First-principles data

At the binary-encounter-Bethe (BEB) theory on Hartree-Fock orbitals with an ωB97M-V threshold level, gaseous tBuF (name: tert-butyl fluoride) (remark: not checked against measurements) shows a total ionisation cross section σ_ion for 12 eV electrons of 0.0840 Å², a total ionisation cross section σ_ion for 15 eV electrons of 0.667 Å², a total ionisation cross section σ_ion for 20 eV electrons of 2.83 Å², a total ionisation cross section σ_ion for 30 eV electrons of 6.55 Å², a total ionisation cross section σ_ion for 50 eV electrons of 10.1 Å² and a total ionisation cross section σ_ion for 70 eV electrons of 11.1 Å².
At the binary-encounter-Bethe (BEB) theory on Hartree-Fock orbitals with an ωB97M-V threshold level, gaseous SiHMe2Cl (name: chlorodimethylsilane) (remark: not checked against measurements) shows a total ionisation cross section σ_ion for 12 eV electrons of 0.299 Å², a total ionisation cross section σ_ion for 15 eV electrons of 1.42 Å², a total ionisation cross section σ_ion for 20 eV electrons of 4.41 Å², a total ionisation cross section σ_ion for 30 eV electrons of 8.61 Å², a total ionisation cross section σ_ion for 50 eV electrons of 11.9 Å² and a total ionisation cross section σ_ion for 70 eV electrons of 12.4 Å².
According to binary-encounter-Bethe (BEB) theory on Hartree-Fock orbitals with an ωB97M-V threshold, gaseous ZnMe(OH) (name: hydroxo(methyl)zinc) (remark: not checked against measurements) has a total ionisation cross section σ_ion for 12 eV electrons of 0.145 Å², a total ionisation cross section σ_ion for 15 eV electrons of 0.775 Å², a total ionisation cross section σ_ion for 20 eV electrons of 2.31 Å², a total ionisation cross section σ_ion for 30 eV electrons of 4.61 Å², a total ionisation cross section σ_ion for 50 eV electrons of 6.73 Å² and a total ionisation cross section σ_ion for 70 eV electrons of 7.38 Å².
According to binary-encounter-Bethe (BEB) theory on Hartree-Fock orbitals with an ωB97M-V threshold, gaseous SeO2 (name: selenium dioxide) (remark: not checked against measurements) has a total ionisation cross section σ_ion for 12 eV electrons of 0.0172 Å², a total ionisation cross section σ_ion for 15 eV electrons of 0.448 Å², a total ionisation cross section σ_ion for 20 eV electrons of 1.51 Å², a total ionisation cross section σ_ion for 30 eV electrons of 3.35 Å², a total ionisation cross section σ_ion for 50 eV electrons of 5.11 Å² and a total ionisation cross section σ_ion for 70 eV electrons of 5.70 Å².
At the binary-encounter-Bethe (BEB) theory on Hartree-Fock orbitals with an ωB97M-V threshold level, gaseous CHClBr2 (name: dibromochloromethane) (remark: not checked against measurements) shows a total ionisation cross section σ_ion for 12 eV electrons of 0.302 Å², a total ionisation cross section σ_ion for 15 eV electrons of 2.09 Å², a total ionisation cross section σ_ion for 20 eV electrons of 5.18 Å², a total ionisation cross section σ_ion for 30 eV electrons of 9.21 Å², a total ionisation cross section σ_ion for 50 eV electrons of 12.3 Å² and a total ionisation cross section σ_ion for 70 eV electrons of 12.7 Å².
At the binary-encounter-Bethe (BEB) theory on Hartree-Fock orbitals with an ωB97M-V threshold level, gaseous BH2(OSiMe3) (name: (trimethylsiloxy)borane) (remark: not checked against measurements) shows a total ionisation cross section σ_ion for 12 eV electrons of 0.223 Å², a total ionisation cross section σ_ion for 15 eV electrons of 1.20 Å², a total ionisation cross section σ_ion for 20 eV electrons of 4.62 Å², a total ionisation cross section σ_ion for 30 eV electrons of 9.80 Å², a total ionisation cross section σ_ion for 50 eV electrons of 14.1 Å² and a total ionisation cross section σ_ion for 70 eV electrons of 15.1 Å².
According to binary-encounter-Bethe (BEB) theory on Hartree-Fock orbitals with an ωB97M-V threshold, gaseous MgHCl (name: chlorohydridomagnesium) (remark: not checked against measurements) has a total ionisation cross section σ_ion for 12 eV electrons of 0.182 Å², a total ionisation cross section σ_ion for 15 eV electrons of 1.46 Å², a total ionisation cross section σ_ion for 20 eV electrons of 3.33 Å², a total ionisation cross section σ_ion for 30 eV electrons of 5.33 Å², a total ionisation cross section σ_ion for 50 eV electrons of 6.54 Å² and a total ionisation cross section σ_ion for 70 eV electrons of 6.52 Å².
According to binary-encounter-Bethe (BEB) theory on Hartree-Fock orbitals with an ωB97M-V threshold, gaseous RhF2 (name: rhodium difluoride) (remark: not checked against measurements; Hartree-Fock's electronic state may differ from DFT's) has a total ionisation cross section σ_ion for 12 eV electrons of 0.0280 Å², a total ionisation cross section σ_ion for 15 eV electrons of 0.199 Å², a total ionisation cross section σ_ion for 20 eV electrons of 1.13 Å², a total ionisation cross section σ_ion for 30 eV electrons of 3.08 Å², a total ionisation cross section σ_ion for 50 eV electrons of 5.05 Å² and a total ionisation cross section σ_ion for 70 eV electrons of 5.85 Å².
According to binary-encounter-Bethe (BEB) theory on Hartree-Fock orbitals with an ωB97M-V threshold, gaseous ZnCl(OAc) (name: (acetato)chlorozinc) (remark: not checked against measurements) has a total ionisation cross section σ_ion for 12 eV electrons of 0.227 Å², a total ionisation cross section σ_ion for 15 eV electrons of 1.22 Å², a total ionisation cross section σ_ion for 20 eV electrons of 3.52 Å², a total ionisation cross section σ_ion for 30 eV electrons of 7.29 Å², a total ionisation cross section σ_ion for 50 eV electrons of 10.9 Å² and a total ionisation cross section σ_ion for 70 eV electrons of 12.0 Å².
According to binary-encounter-Bethe (BEB) theory on Hartree-Fock orbitals with an ωB97M-V threshold, gaseous Si(tBu)F3 (name: (tert-butyl)trifluorosilane) (remark: not checked against measurements) has a total ionisation cross section σ_ion for 12 eV electrons of 0.110 Å², a total ionisation cross section σ_ion for 15 eV electrons of 0.672 Å², a total ionisation cross section σ_ion for 20 eV electrons of 3.01 Å², a total ionisation cross section σ_ion for 30 eV electrons of 7.91 Å², a total ionisation cross section σ_ion for 50 eV electrons of 12.7 Å² and a total ionisation cross section σ_ion for 70 eV electrons of 14.3 Å².
At the binary-encounter-Bethe (BEB) theory on Hartree-Fock orbitals with an ωB97M-V threshold level, gaseous Ta(O)Me3 (name: trimethyloxotantalum) (remark: not checked against measurements; Hartree-Fock's electronic state may differ from DFT's) shows a total ionisation cross section σ_ion for 12 eV electrons of 0.385 Å², a total ionisation cross section σ_ion for 15 eV electrons of 1.56 Å², a total ionisation cross section σ_ion for 20 eV electrons of 5.01 Å², a total ionisation cross section σ_ion for 30 eV electrons of 9.75 Å², a total ionisation cross section σ_ion for 50 eV electrons of 13.6 Å² and a total ionisation cross section σ_ion for 70 eV electrons of 14.6 Å².
At the binary-encounter-Bethe (BEB) theory on Hartree-Fock orbitals with an ωB97M-V threshold level, gaseous WO2(OMe)2 (name: dimethoxodioxotungsten) (remark: not checked against measurements; Hartree-Fock's electronic state may differ from DFT's) shows a total ionisation cross section σ_ion for 12 eV electrons of 0.0955 Å², a total ionisation cross section σ_ion for 15 eV electrons of 0.757 Å², a total ionisation cross section σ_ion for 20 eV electrons of 3.21 Å², a total ionisation cross section σ_ion for 30 eV electrons of 7.80 Å², a total ionisation cross section σ_ion for 50 eV electrons of 12.3 Å² and a total ionisation cross section σ_ion for 70 eV electrons of 13.8 Å².
At the binary-encounter-Bethe (BEB) theory on Hartree-Fock orbitals with an ωB97M-V threshold level, gaseous Si(CF3)3 (name: tris(trifluoromethyl)silicon) (remark: not checked against measurements) shows a total ionisation cross section σ_ion for 12 eV electrons of 0.124 Å², a total ionisation cross section σ_ion for 15 eV electrons of 0.363 Å², a total ionisation cross section σ_ion for 20 eV electrons of 1.22 Å², a total ionisation cross section σ_ion for 30 eV electrons of 5.16 Å², a total ionisation cross section σ_ion for 50 eV electrons of 10.4 Å² and a total ionisation cross section σ_ion for 70 eV electrons of 12.8 Å².
According to binary-encounter-Bethe (BEB) theory on Hartree-Fock orbitals with an ωB97M-V threshold, gaseous TaO(OH)3 (name: trihydroxooxotantalum) (remark: not checked against measurements; Hartree-Fock's electronic state may differ from DFT's) has a total ionisation cross section σ_ion for 12 eV electrons of 0.0581 Å², a total ionisation cross section σ_ion for 15 eV electrons of 0.629 Å², a total ionisation cross section σ_ion for 20 eV electrons of 2.51 Å², a total ionisation cross section σ_ion for 30 eV electrons of 5.73 Å², a total ionisation cross section σ_ion for 50 eV electrons of 8.81 Å² and a total ionisation cross section σ_ion for 70 eV electrons of 9.96 Å².
According to binary-encounter-Bethe (BEB) theory on Hartree-Fock orbitals with an ωB97M-V threshold, gaseous CoHF2 (name: difluorohydridocobalt) (remark: not checked against measurements; Hartree-Fock's electronic state may differ from DFT's) has a total ionisation cross section σ_ion for 12 eV electrons of 0.0107 Å², a total ionisation cross section σ_ion for 15 eV electrons of 0.0605 Å², a total ionisation cross section σ_ion for 20 eV electrons of 0.665 Å², a total ionisation cross section σ_ion for 30 eV electrons of 2.18 Å², a total ionisation cross section σ_ion for 50 eV electrons of 3.85 Å² and a total ionisation cross section σ_ion for 70 eV electrons of 4.61 Å².
At the binary-encounter-Bethe (BEB) theory on Hartree-Fock orbitals with an ωB97M-V threshold level, gaseous RuH2F2 (name: difluorodihydridoruthenium) (remark: not checked against measurements; Hartree-Fock's electronic state may differ from DFT's) shows a total ionisation cross section σ_ion for 12 eV electrons of 0.0348 Å², a total ionisation cross section σ_ion for 15 eV electrons of 0.207 Å², a total ionisation cross section σ_ion for 20 eV electrons of 1.33 Å², a total ionisation cross section σ_ion for 30 eV electrons of 3.60 Å², a total ionisation cross section σ_ion for 50 eV electrons of 5.77 Å² and a total ionisation cross section σ_ion for 70 eV electrons of 6.58 Å².
At the binary-encounter-Bethe (BEB) theory on Hartree-Fock orbitals with an ωB97M-V threshold level, gaseous Ta(CF3)Cl4 (name: tetrachloro(trifluoromethyl)tantalum) (remark: not checked against measurements; Hartree-Fock's electronic state may differ from DFT's) shows a total ionisation cross section σ_ion for 12 eV electrons of 0.0854 Å², a total ionisation cross section σ_ion for 15 eV electrons of 0.977 Å², a total ionisation cross section σ_ion for 20 eV electrons of 4.71 Å², a total ionisation cross section σ_ion for 30 eV electrons of 10.8 Å², a total ionisation cross section σ_ion for 50 eV electrons of 16.6 Å² and a total ionisation cross section σ_ion for 70 eV electrons of 18.3 Å².
According to binary-encounter-Bethe (BEB) theory on Hartree-Fock orbitals with an ωB97M-V threshold, gaseous CaCl2 (name: calcium dichloride) (remark: not checked against measurements) has a total ionisation cross section σ_ion for 12 eV electrons of 0.396 Å², a total ionisation cross section σ_ion for 15 eV electrons of 2.39 Å², a total ionisation cross section σ_ion for 20 eV electrons of 5.13 Å², a total ionisation cross section σ_ion for 30 eV electrons of 8.12 Å², a total ionisation cross section σ_ion for 50 eV electrons of 10.1 Å² and a total ionisation cross section σ_ion for 70 eV electrons of 10.1 Å².
At the binary-encounter-Bethe (BEB) theory on Hartree-Fock orbitals with an ωB97M-V threshold level, gaseous ZrCl3(NSi2H6) (name: trichloro(disilylamido)zirconium) (remark: not checked against measurements; Hartree-Fock's electronic state may differ from DFT's) shows a total ionisation cross section σ_ion for 12 eV electrons of 0.215 Å², a total ionisation cross section σ_ion for 15 eV electrons of 2.08 Å², a total ionisation cross section σ_ion for 20 eV electrons of 7.56 Å², a total ionisation cross section σ_ion for 30 eV electrons of 14.9 Å², a total ionisation cross section σ_ion for 50 eV electrons of 20.6 Å² and a total ionisation cross section σ_ion for 70 eV electrons of 21.7 Å².
According to binary-encounter-Bethe (BEB) theory on Hartree-Fock orbitals with an ωB97M-V threshold, gaseous ZrF4(SMe2) (name: (dimethyl sulfide)tetrafluorozirconium) (remark: not checked against measurements; Hartree-Fock's electronic state may differ from DFT's) has a total ionisation cross section σ_ion for 12 eV electrons of 0.263 Å², a total ionisation cross section σ_ion for 15 eV electrons of 0.827 Å², a total ionisation cross section σ_ion for 20 eV electrons of 3.05 Å², a total ionisation cross section σ_ion for 30 eV electrons of 7.86 Å², a total ionisation cross section σ_ion for 50 eV electrons of 12.7 Å² and a total ionisation cross section σ_ion for 70 eV electrons of 14.5 Å².
At the binary-encounter-Bethe (BEB) theory on Hartree-Fock orbitals with an ωB97M-V threshold level, gaseous AsH2(OEt) (name: ethoxyarsine) (remark: not checked against measurements) shows a total ionisation cross section σ_ion for 12 eV electrons of 0.338 Å², a total ionisation cross section σ_ion for 15 eV electrons of 1.36 Å², a total ionisation cross section σ_ion for 20 eV electrons of 3.77 Å², a total ionisation cross section σ_ion for 30 eV electrons of 7.38 Å², a total ionisation cross section σ_ion for 50 eV electrons of 10.4 Å² and a total ionisation cross section σ_ion for 70 eV electrons of 11.0 Å².
At the binary-encounter-Bethe (BEB) theory on Hartree-Fock orbitals with an ωB97M-V threshold level, gaseous TeO2(OH) (name: hydroxodioxotellurium) (remark: not checked against measurements) shows a total ionisation cross section σ_ion for 12 eV electrons of 0.0651 Å², a total ionisation cross section σ_ion for 15 eV electrons of 0.526 Å², a total ionisation cross section σ_ion for 20 eV electrons of 1.95 Å², a total ionisation cross section σ_ion for 30 eV electrons of 4.45 Å², a total ionisation cross section σ_ion for 50 eV electrons of 6.86 Å² and a total ionisation cross section σ_ion for 70 eV electrons of 7.68 Å².
At the binary-encounter-Bethe (BEB) theory on Hartree-Fock orbitals with an ωB97M-V threshold level, gaseous SiH2(OMe)2 (name: dimethoxysilane) (remark: not checked against measurements) shows a total ionisation cross section σ_ion for 12 eV electrons of 0.133 Å², a total ionisation cross section σ_ion for 15 eV electrons of 0.901 Å², a total ionisation cross section σ_ion for 20 eV electrons of 3.10 Å², a total ionisation cross section σ_ion for 30 eV electrons of 7.01 Å², a total ionisation cross section σ_ion for 50 eV electrons of 10.6 Å² and a total ionisation cross section σ_ion for 70 eV electrons of 11.5 Å².
According to binary-encounter-Bethe (BEB) theory on Hartree-Fock orbitals with an ωB97M-V threshold, gaseous LaCl2(OMe) (name: dichloro(methoxo)lanthanum) (remark: not checked against measurements; Hartree-Fock's electronic state may differ from DFT's) has a total ionisation cross section σ_ion for 12 eV electrons of 0.307 Å², a total ionisation cross section σ_ion for 15 eV electrons of 2.50 Å², a total ionisation cross section σ_ion for 20 eV electrons of 6.05 Å², a total ionisation cross section σ_ion for 30 eV electrons of 10.7 Å², a total ionisation cross section σ_ion for 50 eV electrons of 14.7 Å² and a total ionisation cross section σ_ion for 70 eV electrons of 15.6 Å².